Calculated properties

Calculations on an As atom (bonded to 3 H, and to Hf of the surface) of intact adsorbed AsH3 on hydroxylated monoclinic HfO2(001) surface (7.6 bridging OH/nm²) (0.95 nm⁻² coverage) with r2SCAN+rVV10 yield a d_As-H of 1.51 Å, an As–Hf bond length to the surface of 3.06 Å and a z coordinate relative to the highest non-hydrogen atom of the slab without adsorbate of 1.6 Å.

Calculations on a single Nb adatom on bare Ge(100), with buckled dimers (p(2×2)) (unreacted with the surface) with rev-vdW-DF2 (remark: the same calculation in r2SCAN+rVV10 missed its lab check; may include a change of the surface itself; the program warned about an electronic state) yield an adsorption energy relative to the isolated gas-phase atom (positive = exothermic) of 6.12 eV.

With rev-vdW-DF2, we obtain for an interstitial O atom beneath the PtSi(011) surface with Si termination (b<a<c axes, O at 1.3 atoms per nm², lowest-energy site in the 0–2.37 Å depth range) (remark: metastable, as a structure with a displaced host atom lies lower) a vibrational wavenumber of O in the frozen host (lowest of its three modes) of 260 1/cm, a wavenumber ν̃ of the second highest of three localised oxygen vibrations in a static lattice of 513 1/cm and a largest of the three oxygen vibration frequencies in the rigid-lattice approximation of 664 1/cm.

Calculations on the Si-N bond-breaking reaction in wet etching of silicon nitride by aqueous H3PO4 plus H3O⁺ (cluster model Si(NHSiH3)2(NH2)-NHSiH3) (microsolvated by 3 additional H2O, c(preassociated etchant) = 1 mol/L, associative path) with r2SCAN-D4/SMD//B3LYP-D4 (remark: this method missed its lab check) yield a Gibbs free energy of the product complex relative to the separated reactants at 25 °C of -78.8 kJ mol⁻¹.

With rev-vdW-DF2//r2SCAN+rVV10, we obtain for the etch reaction LiF(s) + CF3COOH(g) → Li(CF3COO)(g) + HF(g) of periodic bulk crystal of LiF [Fm-3m] (remark: only r2SCAN+rVV10 has a lab check's verdict) an overall reaction energy per atom removed of 2.16 eV.

Calculations on the decomposition of adsorbed TiF4 to adsorbed TiF3 and adsorbed F on aluminum-terminated Al3Ti(110) with 17.1 preadsorbed aluminum atoms per square nanometer (lateral cell area: 1.4 nm²) with harmonic transition-state theory on rev-vdW-DF2 (remark: this method missed its lab check on clean surfaces' barriers; a structure isn't fully relaxed; DFT didn't follow the whole path; may be too fast, as any rise to the separated fragments isn't counted) yield a base-10 logarithm of the forward reaction rate constant in s⁻¹ at 200 °C of 11.4, a base-10 logarithm of the forward reaction rate constant in s⁻¹ at 300 °C of 11.6, a base-10 logarithm of the forward reaction rate constant in s⁻¹ at 400 °C of 11.7 and a base-10 logarithm of the reactive sticking coefficient at 300 °C of -0.5.

With r2SCAN, we obtain for interstitial Cl in Ni2Si [Pnma] (most stable site, Cl next to 4 Ni and 2 Si) a shortest Cl-Ni interatomic distance of 2.14 Å, a shortest Cl-Si interatomic distance of 2.21 Å and a distance between the Cl atom and the closest Si site of the perfect lattice of 1.60 Å.

With r2SCAN molecular dynamics, we obtain for the recoil ejection of AlF2 from the surface of α-Al2O3(0001) fluorinated with 5.1 nm⁻² terminal F and 5.1 nm⁻² bridging F (whole-group outward normal kick of AlF2 (shared ligands counted), surface bonds 2 Al-O + 2 F-Al, Al depth 1.61 Å below the highest atom, 1.37 nm² cell at 0 K) (remark: not checked against measurements; the threshold for a recoil of one of its atoms alone could be quite different) a critical recoil energy of 14.5 eV and a recoil threshold in units of the frozen-atom removal energy of 1.32.

With B2GP-PLYP-D3(BJ)//ωB97X-D3(BJ), we obtain for the gas-phase dissociation Hf(GeH3)(NMe2)3 → Hf(NMe2)3 + GeH3 (remark: not checked against measurements) a bond dissociation energy (BDE) at 0 K of 3.31 eV.

With r2SCAN+rVV10, we obtain for fluorinated anatase TiO2(001), with 4.7 terminal F per nm², after replacing 1.6 O per nm² by 2 F each (1.28 nm² cell) (remark: a rebuilt layer, which a real surface needn't reach) a vacuum level offset between the modified and unmodified surfaces (modified minus unmodified), referenced to the bulk-like region of the slab of 0.06 eV.

With rev-vdW-DF2, we obtain for SiH3Cl* on Si-terminated C54-TiSi2(111) precovered by F* at 15.4 nm⁻² (lateral cell area: 1.36 nm²) (remark: the surface itself rearranges; the layer rearranges into a lower form than its reference; the layer has a lower arrangement that the search missed; may include a further rebuilding of the surface) a q_Bader(ads) of 0.03 e, a ΔΦ_ads of -0.03 eV and a maximum harmonic vibrational wavenumber of the adsorbate of 2206 1/cm.

With r2SCAN+rVV10, we obtain for perovskite BaZrO3 with 1 W for Zr and 1 Ba vacancy in 8 formula units (lowest arrangement found, stress-free, space group R3m, pseudocubic axes a ≤ b ≤ c) (remark: not checked against measurements; includes local shifts around the defects) a polar displacement parallel to a averaged over zirconium sites of 0.034 Å, a mean polar off-centring of zirconium along the b axis of 0.034 Å, an average polar shift of Zr in the c direction of 0.034 Å and an ionic polarization calculated from formal charges of 8.2 μC/cm².

Calculations on an N dangling bond (backed by three Ga) with added F near the interface of SiO2 on the polar faces of GaN (1.1 Å into the GaN from interface 2, the N face, (000-1), of GaN against SiO2) with HSE06 (remark: one site in one model; the passivant doesn't stay bonded at the defect; the defect moves or rebonds away from this site; this method missed its lab check) yield an isotropic N-14 hyperfine coupling constant of the atom with the largest spin density, charge state -1 of 35.4 MHz.

Calculations on a Ga atom (bonded to 4 O; 2.95 Å from the defect) at an O vacancy (charge +2; the missing O was bonded to 2 In and 2 Ga; nearest metals Ga at 2.2 Å, In at 2.4 Å, In at 2.5 Å, Ga at 3.0 Å and Ga at 3.3 Å) in In-Ga-Zn oxide (amorphous, 2:3:1 metal atomic ratio) with r2SCAN (remark: not checked against measurements; a learned potential made the glass; without the cell's charged background, about 0.2 eV higher per unit of positive charge; with the core hole its sign may differ) yield an initial-state Ga 1s core-level binding energy shift relative to the Ga average in the defect-free film of -0.04 eV and an initial-state Ga 1s core-level binding energy shift relative to the same atom in the defect-free structure of -0.23 eV.

With r2SCAN with a full core hole, we obtain for an O atom (neighbours Zn at 1.87 Å (which has 4 O), Zn at 1.89 Å (4 O), Zn at 1.90 Å (4 O)) in amorphous gallium zinc oxide with an atomic Ga:Zn ratio of 1:5 (pristine, quenched model 3, 1 eV broadening, energies calibrated against the measured ZnO peak) (remark: such values missed their lab check; a learned potential made the glass) a photon energy at which the O K-edge absorption cross section first reaches 0.25 Mb of 531.70 eV, an E_centroid (O K-edge XAS, 528–548 eV) of 538.71 eV, an O K-edge XAS peak position (1st of 3 peaks) of 534.8 eV, an absorption peak position E_peak at the O K edge (peak 2 of 3) of 542.4 eV and an O K-edge XANES peak position (peak 3 of 3) of 544.4 eV.

With PBEsol on r2SCAN geometries, we obtain for Cd_i migration in ZrB2 [No. 191] (remark: not checked against measurements; may not be converged with the cell's size; a lower path may be missing) a formation energy of the highest transition state for Cd migration, referenced to bulk Cd of 15.44 eV.

Calculations on initially clean Pd(111) after adsorption of 22.9 O atoms per nm² (A = 0.79 nm² per surface cell) with r2SCAN+rVV10 (remark: a rebuilt layer, which a real surface needn't reach; from a provisional projection; its electronic state is in doubt; r2SCAN+rVV10's magnetism here may be an artefact) yield an initial mean ICOHP of intact Pd–Pd backbonds, surface Pd later bonded to 1 added O of -0.87 eV and an avg. ICOHP (Pd–Pd back bonds, intact), after modification, surface Pd bound to 1 added O of -0.88 eV.

With rev-vdW-DF2//r2SCAN+rVV10, we obtain for the reaction Ga(acnac)2* + F* + Hacnac(g) → Ga(acnac)3* + HF(g) (acnac = 4-iminopent-2-en-2-olate) at a top Ga atom (originally bonded to 5 F) on GaF3(01-12) at its fivefold site (2.01 nm² cell) (remark: not checked against measurements; a state may be metastable) a reaction energy of the ligand's uptake of 0.21 eV.

With r2SCAN, we obtain for an O atom (neighbours Zn at 1.92 Å (which has 4 O), Zn at 2.01 Å (5 O), In at 2.03 Å (6 O), In at 2.54 Å (5 O)) in amorphous In-Ga-Zn oxide (In:Ga:Zn = 2:1:3) (defect-free, quenched sample 4) (remark: not checked against measurements; a learned potential made the glass) an initial-state O 1s core-level binding energy shift relative to the O average in the defect-free film of -0.34 eV.

Calculations on RuCl2(CO)3 + SiF2 → Ru(SiClF2)Cl(CO)3 (insertion, gas phase) with ωB97M-V//ωB97X-D3(BJ) (ωB97X-V for some structures) (remark: this method missed its lab check on activation energies; part of the path wasn't followed, so the barrier may be higher) yield a 298 K enthalpy of the transition structure for elementary step 2 of 2 on the singlet PES relative to infinitely separated reactants of -221.5 kJ mol⁻¹.

With RPBE on rescaled r2SCAN geometries, we obtain for a freestanding NW (wire axis ∥ [111], D = 0.42 nm) of AlMo3 [No. 223] (8 atoms per unit cell, composition Al2Mo6, T = 300 K, transport along the wire axis) (remark: not checked against measurements; partly reconstructed from the ideal cut) a ballistic conductance G with a rigid -0.2 eV shift of the Fermi level of 1.19 G₀.

Calculations on intact adsorbed CH3 on bare TiN(100) (coverage 0.86 per nm²) with r2SCAN on r2SCAN+rVV10 geometries yield a work function (WF) of the surface with the adsorbed species of 3.17 eV.

With r2SCAN, we obtain for an O atom (bonded to 2 In, 1 Ga and 1 Zn; 2.67 Å from the defect) at interstitial H (charge -1; as H on metal; nearest metals In at 1.8 Å, Zn at 2.0 Å, Ga at 2.7 Å, In at 2.8 Å and Zn at 2.9 Å) in In-Ga-Zn oxide (amorphous, 3:1:2 metal atomic ratio) (remark: such values missed their lab check; a learned potential made the glass; usually not the lowest form at this charge; includes a lasting rearrangement of the glass) a ¹⁷O quadrupolar coupling constant C_Q of -3.23 MHz and an electric-field-gradient (EFG) asymmetry η of 0.87.

With r2SCAN + one-dimensional multiphonon theory with HSE06 coupling, we obtain for a substitutional Ti impurity at the In site complexed with an In vacancy in c-In2O3 (In sites: CN = 6 to O, d_avg = 2.18 Å, and CN = 6 to O, d_avg = 2.19 Å, M = 2 μB (q = +2), 1 μB (q = +1)) (remark: the same atoms are lower as another defect; one charge would lose its carrier to a band; from an extrapolated curve; other routes probably dominate; such values missed their lab check badly, and real capture can be far faster) an electron capture cross section by direct multiphonon emission at room temperature for the defect in charge state +2 of 1.8e-17 cm².

With r2SCAN, we obtain for an extra Re atom in amorphous Ru70Ta30 (relaxed from the largest voids, mean over sites) (remark: not checked against measurements; a learned potential made the glass) an insertion energy relative to bulk Re of 0.29 eV and a solution energy at the saddle point of the lowest-barrier hop, relative to bulk Re of 1.93 eV.

Calculations on SiH3SiH2 adsorbed on Mo(110) with an I precoverage of 5.3 nm⁻² (lateral cell area: 1.12 nm²) with optB88-vdW//rev-vdW-DF2 (remark: the same calculation in rev-vdW-DF2 missed its lab check on clean surfaces; the layer rearranges into a higher form than its reference, and a lower one may exist; an adsorbate has partly split; an adsorbed state may be short-lived) yield a ΔE_form (ref. SiH4(g) and H2(g)) of -1.39 eV and a coverage-induced change in adsorption energy from the clean surface (positive if weaker) of 0.70 eV.

Calculations on a Ga atom (neighbours O at 1.86, 1.89 and 1.94 Å; H at 1.57 Å; nearest metal Ga at 2.78 Å; 1.57 Å from the defect) at an O vacancy holding one H (charge +1; as H on metal; the missing O was bonded to 2 Ga and 1 Zn; nearest metals Ga at 1.8 Å, Zn at 2.0 Å, Ga at 2.8 Å, Zn at 3.3 Å and Ga at 3.5 Å) in In-Ga-Zn oxide (amorphous, 1:3:2 metal atomic ratio) with r2SCAN ΔSCF (remark: not checked against measurements; a learned potential made the glass; includes a lasting rearrangement of the glass; without the cell's charged background, about 0.2 eV higher per unit of positive charge) yield a gallium 2p core-level binding energy minus its mean value in the film without defects of 0.26 eV.

With r2SCAN, we obtain for interstitial O at the metastable form of the coincidence interface of Al-terminated θ-CuAl2(001) with N-terminated WC-type TaN(0001) (one solute atom per 1.08 nm², matched at 3:15 surface cells, rotated by 15°, TaN strained by 0.1% and -3.7%) (remark: this method missed its lab check; an idealized interface, with no sites tried inside the TaN; the clean interface may be only metastable; a lower structure may exist; the fracture surfaces are metastable; the host has moments that may be an artifact; the conductor would break within itself first) a Rice-Wang strengthening energy per solute atom (positive = strengthening, negative = embrittling), solute remaining on the CuAl2 surface of 0.24 eV and a solute-induced change in the work of separation per unit area, with the solute left on the CuAl2 fracture surface of 0.04 J/m^2.

With transition-state theory with Eckart tunneling on PW6B95-D3(BJ)//ωB97X-D3(BJ), we obtain for the gas-phase ligand exchange MoH2(EtCp)2 + SiH3N(CH3)2 → MoH(N(CH3)2)(EtCp)2 + SiH4 (remark: not checked against measurements; part of the path wasn't followed, so the barrier may be higher) a log10(k∞/cm³ molecule⁻¹ s⁻¹) at 100 °C of -46.1, a log10(k∞/cm³ molecule⁻¹ s⁻¹) at 200 °C of -40.0, a log10(k∞/cm³ molecule⁻¹ s⁻¹) at 300 °C of -36.0 and a log10(k∞/cm³ molecule⁻¹ s⁻¹) at 400 °C of -33.2.

With ωB97M-V/SMD//B3LYP-D4, we obtain for the first transition state in the aqueous cleavage of the Si-N bond of SiF2-NH in the ring SiF2NH(SiH2NH)3 (a cluster model of silicon nitride) by HF2⁻ (3 further explicit waters, etchant at 1 mol/L, associative path; at this point: Si-F forms) a WBI(Si–N_leaving) of 0.79, an intrinsic atomic orbital (IAO) charge on the Si center of 1.91 e, an intrinsic atomic orbital (IAO) charge of the departing nitrogen of -1.19 e and a forming-bond Si–F Wiberg index of 0.16.

With PBEsol on r2SCAN geometries, we obtain for an Ag atom occupying an Ti site in amorphous Ti47N33O20 (averaged over the different sites) (remark: not checked against measurements; a learned potential made the glass; some hops don't start from their lowest state; some hops differ from the host atom's; only 2 sites gave a value; sites were chosen for an easy hop of the host's atom) an impurity–vacancy binding energy with a neighboring V_Ti (positive values mean attraction) of -0.27 eV.

With PBE0-D3(BJ)/SMD//B3LYP-D4 with no outer waters, we obtain for the formation of [Ce(C5H7NO4)(H2O)5]⁺ from [Ce(H2O)8]³⁺ and C5H7NO4²⁻ in aqueous solution with release of 3 H2O (ligand, in any protonation state: L-glutamate) (remark: the same calculation in ωB97M-V/SMD missed its lab check; the method's mean absolute error on like measurements is 10.0 log units) a log₁₀ K_bind (25 °C) of 19.4.